Crystal & Symmetry & Case & expt. & Functional & Bulk modulus [GPa] \\
\hline
KPt$_2$P & P6$_3$/mmc & - & - & r2SCAN meta-GGA & 56 \\
GdHfSn & Pnma & - & - & r2SCAN meta-GGA & 82 \\
Eu$_2$TaO$_2$N$_2$ & I4/mmm & - & - & r2SCAN+rVV10 & 177 \\
W2Ru5SnB2 & Cmmm & - & - & DFT (PBE) & 253 \\
KF & Cmmm & NSP calculation & KF (Fm-3m): bulk modulus = 31.8 GPa (adiabatic) & r2SCAN+rVV10 & 22 \\
EuGaSi & P-6m2 & - & - & r2SCAN meta-GGA & 65 \\
BaKO6Re2 & P4/mmm & - & - & r2SCAN meta-GGA & 206 \\
MoGeSi & Pnma & - & - & r2SCAN meta-GGA & 188 \\
ScCo3B2 & P6/mmm & - & - & DFT (PBE) & 224 \\
Li$_2$GeF$_6$ & P$\bar{3}$1m & - & - & r2SCAN+rVV10 & 28 \\
LiNbCoAl$_4$ & P4/mmm & NSP calculation & - & r2SCAN meta-GGA & 117 \\
PtCu$_2$Te & I$\bar{4}$ & - & - & r2SCAN meta-GGA & 97 \\
TaRu$_3$ & Pm$\bar{3}$m & - & - & r2SCAN meta-GGA & 300 \\
LuAlSi & Cmcm & - & - & r2SCAN meta-GGA & 99 \\
Na$_2$ZnSe$_2$ & Ibam & - & - & r2SCAN meta-GGA & 30 \\
Ti$_2$InC MAX phase & - & - & bulk modulus = 148 GPa (MAX phase) & r2SCAN meta-GGA & 138 \\